First-principles data

Hf2RhZn, (110) film, about 9 Å thick, with Cu for the outermost Rh; HSE06; calculated E<sub>g</sub> 0.0 eV
rhombohedral ScPd<sub>4</sub>Ga<sub>2</sub>Al (R-3m); HSE06; calculated E<sub>g</sub> 0.0 eV
Ta2NbP (Cmcm), (010) surface, 14.4 Å film; r2SCAN; calculated E<sub>g</sub> 0.0 eV
orthorhombic BaTeI(010) (Immm), 9.7 Å thin film; HSE06; calculated E<sub>g</sub> 2.0 eV
Sn2GeSiO8 (Imm2), (100) surface, 9.7 Å film; HSEsol; calculated E<sub>g</sub> 3.1 eV
rhombohedral MgLaPd<sub>4</sub>In<sub>2</sub> (R-3m); HSE06; calculated E<sub>g</sub> 0.0 eV
Ni7Zn3 (C2/m), (010) surface, 5.4 Å film; HSE06; calculated E<sub>g</sub> 0.0 eV
tetragonal V<sub>8</sub>Co(110) (I4/mmm), 18.5 Å thin film; LDA; calculated E<sub>g</sub> 0.0 eV
orthorhombic VIr<sub>5</sub>(100) (Cmmm), 7.6 Å thin film; HSE06; calculated E<sub>g</sub> 0.0 eV
orthorhombic Mg<sub>3</sub>RhGa<sub>2</sub>(010) (Immm), 8.8 Å thin film; HSE06; calculated E<sub>g</sub> 0.0 eV
monoclinic AuAsO<sub>3</sub>(100) (C2/m), 9.7 Å thin film; HLE17; calculated E<sub>g</sub> 0.3 eV
rhombohedral MgCN<sub>2</sub>(11-20) (R-3m), 8.2 Å thin film; HSE06; calculated E<sub>g</sub> 4.6 eV